| crystal | system | theory | remark | result |
|---|---|---|---|---|
| V_O in a-In-Mg-Zn-O (In:Mg:Zn = 3:1:2) | site-averaged | HSE06 hybrid DFT | a learned potential made the glass; not checked against measurements | lowest single-hop barrier (charge +2, the vacancy moves) 0.76 eV |
| fluorine substituting for oxygen in amorphous indium gallium zinc oxide (In:Ga:Zn = 2:3:1) | site-averaged | HSE06 hybrid DFT | a learned potential made the glass; not checked against measurements; a lower hop is often missed; one hop doesn't show how mobile it is | lowest single-hop barrier (charge +1, F moves to another place) 1.57 eV |